According to TASK on r2SCAN geometries, AlP (space group F-43m) doped with 3.8×10²⁰ cm⁻³ Ge occupying 1.56% of the P sublattice (neutral dopants in a periodic supercell, lattice constants fixed at the undoped r2SCAN values, 3m site symmetry, without SOC) (remark: not checked against measurements; another form is close in energy, and other methods may prefer it; the valence band edge is ill-defined) has a calculated band center of the lowest spin-minority impurity band in the band gap, measured from the valence band maximum of 0.18 eV, a calculated bottom of the lowest minority-spin dopant-induced band in the gap, with respect to the VBM of 0.01 eV, a calculated E_top − E_VBM of the lowest minority-spin in-gap impurity band of 0.33 eV, an occupancy of the lowest minority-spin impurity band in the band gap of 100 %, a percentage of the lowest minority-spin impurity band in the gap residing on Ge of 31 % and a percentage of the lowest-energy minority-spin dopant-induced gap band residing on atoms next to germanium of 14 %.

According to DFT-r2SCAN, Zn-doped 3C-SiC (F-43m) with 3.12% of the Si sites substituted (1.5×10²¹ cm⁻³) (regularly spaced neutral dopants, constrained to the pristine r2SCAN cell, no SO coupling) (remark: not checked against measurements; its carriers are neither clearly free nor bound; the valence band edge is ill-defined) has a calculated band center of the lowest spin-minority impurity band in the band gap, measured from the valence band maximum of 0.12 eV, a calculated bottom of the lowest minority-spin dopant-induced band in the gap, with respect to the VBM of -0.09 eV, a calculated E_top − E_VBM of the lowest minority-spin in-gap impurity band of 0.60 eV, an occupancy of the lowest minority-spin impurity band in the band gap of 92 %, a percentage of the lowest minority-spin impurity band in the gap residing on Zn of 18 % and a percentage of the lowest-energy minority-spin dopant-induced gap band residing on atoms next to zinc of 41 %.

At the LAK on r2SCAN geometries level, diamond (Fd-3m) with 1.56% of the C atoms replaced by In (2.8×10²¹ cm⁻³) (regularly spaced neutral dopants, constrained to the pristine r2SCAN cell, no SO coupling) (remark: not checked against measurements; the valence band edge is ill-defined) shows a calculated band center of the lowest spin-minority impurity band in the band gap, measured from the valence band maximum of 0.63 eV, a calculated bottom of the lowest minority-spin dopant-induced band in the gap, with respect to the VBM of 0.37 eV, a calculated E_top − E_VBM of the lowest minority-spin in-gap impurity band of 1.40 eV, an occupancy of the lowest minority-spin impurity band in the band gap of 97 %, a percentage of the lowest minority-spin impurity band in the gap residing on In of 29 % and a percentage of the lowest-energy minority-spin dopant-induced gap band residing on atoms next to indium of 38 %.